Calculated properties

* KRb2CuO2 [I4/mmm]: LAK (remark: doubtful: it includes the strain energy of another functional's geometry) formation enthalpy -1.2 eV/atom
* BaZrN2 [I-42d]: PET-OMat-S (machine-learned potential) formation enthalpy -1.3 eV/atom
* Mg5TaO6 [C2/m]: PBEsol (remark: doubtful: a missing or small moment may come from starting with too little spin, or none) formation enthalpy -2.3 eV/atom
* CuIn4Sb4S [R3m]: BLYP (remark: doubtful: it includes the strain energy of another functional's geometry) formation enthalpy -0.1 eV/atom
* ZrW2S2Se4 [P-3m1]: LDA formation enthalpy -0.7 eV/atom
* CaHf2Pt2 [I4/mmm]: r2SCAN formation enthalpy -0.9 eV/atom
* CaZn3S4 [Amm2]: SevenNet-0 (machine-learned potential) formation enthalpy -1.0 eV/atom
* Co2AlRu3Cu2 [I4mm]: PBEsol formation enthalpy 0.1 eV/atom
* Li2MgGeTe4 [I-4]: r2SCAN formation enthalpy -0.7 eV/atom
* LaNiAl3 [I4mm]: PET-OMat-S (machine-learned potential) formation enthalpy -0.6 eV/atom
* Nb6WAl [Pm-3]: HSE06 (remark: doubtful: it includes the strain energy of another functional's geometry) formation enthalpy -0.1 eV/atom
* ordered Hg0.25Zn0.75Te [Pmm2]: r2SCAN-L (remark: doubtful: it includes the strain energy of another functional's geometry) formation enthalpy -0.4 eV/atom
* ScSnTe3 [P-31m]: SCAN+rVV10 formation enthalpy -0.7 eV/atom
* Ti2PdAu3 [P4mm]: r2SCAN formation enthalpy -0.6 eV/atom
* BaRh2Ge2 [I4/mmm]: BEEF-vdW formation enthalpy -0.7 eV/atom
* ZrPt5As [P4/mmm]: r2SCAN formation enthalpy -0.8 eV/atom